cesium chromium tribromide (CsCrBr3) [C2/c] / r2SCAN+U+rVV10 / Cs-site V_zz: 4.06 ×10²¹ V/m² / EFG asymmetry parameter η at the Cs site: 0.03 / absolute value of the nuclear quadrupole coupling constant of cesium: 0.337 MHz / highest Cs NQR frequency: 0.072 MHz / Cr-site V_zz: -7.31 ×10²¹ V/m² / EFG asymmetry parameter η at the Cr site: 0.40
RuBa3NaO6 [R-3c] / DFT (r2SCAN) / mean combined spin moment of each Ru atom and the polarization it induces: 3 μB
CrTiO4 [P21/c] / r2SCAN+U / Cr 3d partial density of states at the Fermi level per eV per Cr atom: 0.16 / Ti 3d partial density of states at the Fermi level per eV per Ti atom: 0.018 / O 2p partial density of states at the Fermi level per eV per O atom: 0.041
IrZr2Si2 [P4/mbm] / DFT (r2SCAN) / imaginary part of the interband dielectric function at 0.5 eV: 3.3 / imaginary part of the interband dielectric function at 0.75 eV: 13 / imaginary part of the interband dielectric function at 1 eV: 15 / imaginary part of the interband dielectric function at 1.25 eV: 18 / imaginary part of the interband dielectric function at 1.5 eV: 19 / imaginary part of the interband dielectric function at 2 eV: 22
Sn2RhCoTa2 [Pm] / DFT (r2SCAN) / energy above the convex hull: 14 meV atom⁻¹ / cohesive energy: 5.81 eV per atom / calculated density: 11.46 g/cm3 / DFT+SOC formation energy: -0.370 eV per atom
UTl2RbCl8 [P2/m] / r2SCAN+rVV10 / absolute difference between majority- and minority-spin VBM energies: 0.00 eV / energy separation between the spin-up and spin-down conduction band minima: 0.29 eV
C14H18MgO6 [P2_1/c] / r2SCAN+rVV10 / Mg-site V_zz: -1.34 ×10²¹ V/m² / EFG asymmetry parameter η at the Mg site: 0.47 / absolute value of the nuclear quadrupole coupling constant of magnesium: 6.44 MHz / highest Mg NQR frequency: 1.86 MHz
RhOsEuSi2 [I-4m2] / DFT (r2SCAN) / V/N: 17.3 Å³ per atom
InPd6Ba2Si [R-3m] / DFT (r2SCAN) / real part of the dielectric constant at a wavelength of 633 nm: -0.86 / imaginary permittivity ε″ at 633 nm: 16
GaZrHf4 [C2/m] / DFT (r2SCAN) / DOS(E_F): 0.85 per eV per atom
Al3Cu2MnTi3 [P-62m] / DFT (r2SCAN) / net magnetization: 0.00 μB/atom
Zn2AuAg2 [C2/m] / DFT (r2SCAN) / ΔH_f: -0.10 eV per atom